{"formula": "ScSbSe", "sg": "I4/mmm", "xc": "HSE06", "elastic tensor component C44 [GPa]": 25.55, "ν_VRH": 0.304, "polycrystalline P-wave velocity [km/s]": 4.568, "transverse sound velocity v_t of the polycrystalline aggregate [km/s]": 2.425, "Debye temperature Θ_D from the average sound velocity [K]": 284.3}